cubic O3SrZr by RPBE -> G_H 86.70 GPa, Young's modulus E in the Hill approximation 215.6 GPa, elastic modulus C11 283.7 GPa, elastic modulus C12 68.25 GPa, elastic modulus C44 74.96 GPa [experiment: O3SrZr (perovskite, Pnma): Young's modulus 170 GPa]
AlCdClS2 [P2/m, #10] by MACE-MPA-0 (machine-learned potential) -> G_H 20.00 GPa, Young's modulus E in the Hill approximation 51.44 GPa, polycrystalline Poisson's ratio ν (Hill average) 0.286, longitudinal wave velocity of the polycrystalline aggregate 4.485 km/s, speed of sound (shear waves, polycrystal) 2.455 km/s, Θ_D (elastic) 282.9 K
As3BIn2 [P3m1, #156] by SevenNet-0 (machine-learned potential) -> G_H 15.73 GPa, Young's modulus E in the Hill approximation 43.18 GPa, elastic modulus C11 75.29 GPa, elastic modulus C12 45.32 GPa, elastic modulus C13 42.28 GPa, elastic modulus C33 99.46 GPa
NiPd [P4/mmm, #123], P4/mmm order with 22% unlike pairs by MEAM (force field) -> G_H 66.15 GPa, Young's modulus E in the Hill approximation 177.7 GPa, elastic modulus C11 313.3 GPa, elastic modulus C12 112.4 GPa, elastic modulus C13 155.9 GPa, elastic modulus C33 227.3 GPa
body-centered cubic As, at 0.5 GPa by MACE-MPA-0 (machine-learned potential) -> G_H 8.78 GPa, Young's modulus E in the Hill approximation 25.26 GPa, elastic modulus C11 81.91 GPa, elastic modulus C12 61.61 GPa, elastic modulus C44 7.97 GPa [experiment: As (R-3m) at ambient pressure: Young's modulus 39.8 GPa]
CaO2Zn [P3m1, #156] by BLYP -> G_H 24.86 GPa, Young's modulus E in the Hill approximation 67.94 GPa, elastic modulus C11 121.0 GPa, elastic modulus C12 66.82 GPa, elastic modulus C13 67.67 GPa
KLaO6Ti2 [Fm-3m, #225] by DFT-PBE -> G_H 104.3 GPa, Young's modulus E in the Hill approximation 261.4 GPa, elastic modulus C12 104.9 GPa, elastic modulus C44 102.4 GPa, speed of sound (shear waves, polycrystal) 4.544 km/s
HgZn4Te5 [I-4] by Stillinger-Weber (force field) -> G_H 18.93 GPa, Young's modulus E in the Hill approximation 50.48 GPa, elastic modulus C11 73.25 GPa, elastic modulus C12 38.00 GPa, elastic modulus C13 40.47 GPa, elastic modulus C33 70.89 GPa